CsNaTe (No. 129) by r2SCAN+rVV10 and r2SCAN → frequency of the strongest IR mode 145 cm-1, intensity of the strongest IR band 142 km/mol, total infrared intensity 249 km/mol, max. polar LO freq. 187 cm-1
SrZnMnF6 (No. 149) by r2SCAN+U and HSE06 → frequency of the strongest IR mode 317 cm-1, intensity of the strongest IR band 1069 km/mol, total infrared intensity 1977 km/mol, max. polar LO freq. 463 cm-1
RhTe6I3 (No. 167) by r2SCAN+rVV10 and r2SCAN → frequency of the strongest IR mode 69 cm-1, intensity of the strongest IR band 610 km/mol, total infrared intensity 2011 km/mol, max. polar LO freq. 202 cm-1
BaSrMgWO6 (No. 216) by DFT (r2SCAN) → frequency of the strongest IR mode 294 cm-1, intensity of the strongest IR band 5444 km/mol, total infrared intensity 9549 km/mol, max. polar LO freq. 740 cm-1